Calculations on BiSSc₂ (R3̄m) with Ziman's formula (on r2SCAN's electron-phonon coupling, with PBEsol's spin-orbit correction) yield a phonon-limited (1/ρ)(dρ/dT) at room temperature of 0.367 % per K.
Calculations on C₄Hf₂ScZr (R3̄m) (spin-orbit: if heavy) with Ziman's formula (on r2SCAN's electron-phonon coupling, with PBEsol's spin-orbit correction) yield a phonon-limited (1/ρ)(dρ/dT) at room temperature of 0.503 % per K.
With Ziman's formula (on r2SCAN's electron-phonon coupling, with PBEsol's spin-orbit correction), we obtain for K₂Mo₂O₁₂ReW (R3̄m) a phonon-limited (1/ρ)(dρ/dT) at room temperature of 0.477 % per K.